DFT results

A freestanding sheet of WZrS3Se was studied in DFT (PBEsol), where its lattice parameter a equals 3.330 angstrom, its b-axis lattice constant equals 5.892 angstrom, its average nearest-neighbor distance equals 2.457 angstrom, its thickness d from the bottommost to the topmost atom equals 3.301 angstrom and its mean interatomic distance between selenium and its 3 nearest neighbouring atoms equals 2.613 angstrom. Within DFT (PBEsol), the hexagonal Mn3Sn(0001) surface [No. 194] (4.2 Å slab) is found to have a magnetic moment per atom of 2.08 μB per atom.